Calculated properties

r2SCAN+rVV10 predicts that EuNaCl4 (No. 2) (remark: the magnetic order is undecided) has a maximum local moment m_max of 6.16 μ_B, a magnetic polarization J of 0.46 T and an energetic preference for ferromagnetism over the lowest-lying alternative ordering of 0.0 meV per magnetic atom.

r2SCAN meta-GGA predicts that Ir2CaSi2 (No. 139) has a ρ of 9.58 g/cm³, an energy above the convex hull of competing phases of -115 meV per atom, an atomization energy per atom of 6.16 eV atom⁻¹ and a density of states at the Fermi energy of 0.25 per eV per atom.

r2SCAN, for one domain at 0 K gives TbK3F6 (No. 146) a magnitude of the longitudinal piezoelectric coefficient d_33 along c of 12.6 pC/N.

r2SCAN, for the best-conducting or the mean polarisation predicts that Bi2ThTe (No. 63) has a lowest plasmon energy for the electric field along the most conductive direction or averaged over directions of 15.60 eV.

r2SCAN meta-GGA gives BiTe2 (No. 164) a solar absorptance of a flat surface of 23 %, a negative of the ratio of the real to the imaginary part of the permittivity at 250 nm of 1.80, a reflectance at 250 nm of 63 %, a visible light transmittance of a film 10 nm thick of 18 % and a ΔR between polarizations at 250 nm of 1 points.

DFT-LDA gives BiSr (No. 221) an enthalpy of formation of -0.8 eV atom⁻¹.

r2SCAN+rVV10 gives Ba2H3I (No. 164) (remark: without LO-TO splitting) a highest-frequency Γ mode without LO–TO splitting of 888 cm-1.

DFT (PBEsol) predicts that Zr2HfEuN4 (No. 160) has a PBEsol orientation-averaged coefficient of linear thermal expansion α at 300 K in the full quasiharmonic approximation of 7.4 10⁻⁶/K and a PBEsol percentage of the other modes' thermal expansion cancelled at 300 K by phonons that stiffen on expansion of 0.0 %.